[DFT-LDA] Al2Cu2STe3 in C2, Cl-on-Te substitution (Cl_Te) (site 1 of 2), on 1 of 12 sublattice sites: theoretical largest gap near EF = 1.066 eV, theoretical occupied-unoccupied gap = 0.000 eV
[OFR2] C2HfSi in Pmc2_1, (010) facet, 18.6 Å thick film: ionization energy = 3.65 eV
[r2SCAN+SOC] Ag2Au7 in P-31m: N(E) within ~0.4 eV of EF = 0.273 states/eV per atom
[PET-MAD-S 1.6 (machine-learned potential)] SrCaIr2In8 in Pmm2: shear modulus (VRH average) = 37.65 GPa, E_Hill = 95.11 GPa, largest normal-mode wavenumber at the simulation cell's Brillouin-zone center = 237.4 1/cm, E_mix (ref. SrIrIn4 and CaIrIn4, both Pmma) = 0.805 meV per atom, Poisson's ratio from the Hill-averaged bulk and shear moduli = 0.263, polycrystalline longitudinal elastic wave velocity vl = 3.741 km s⁻¹
[DFT-LDA] In4Ga4SSe7 in Cm, neutral S-on-In antisite (site 3 of 4), 48-atom cell, from the pure elements (remark: doubtful: it includes the strain energy of another functional's geometry): ΔEf = 2.18 eV
[vdW-DF-C09] perovskite CaCrO3, (001) facet, 5.2 Å thick film (remark: not the ground state): N(E) within ~0.2 eV of EF = 0.645 states/eV per atom, near-EF spin polarization = 100 %, maximum site-projected spin moment = 1.848 μB
[HSE06 hybrid DFT] CoSbSc4 in C2/c, neutral Sb antisite on the Sc site (Sb_Sc) (13-fold site), supercell size: 24 atoms, reference: pure elements (remark: doubtful: it includes the strain energy of another functional's geometry): ΔEf = -2.07 eV
[DFT (PBEsol)] Ca2LiO6Ru in P2_1/c, neutral Li monovacancy (V_Li), 40-atom supercell: N(E) within ~0.4 eV of EF = 0.481 states/eV per atom, near-EF spin polarization = 22.57 %, total magnetic moment per cell = 2.361 μB, maximum site-projected spin moment = 0.308 μB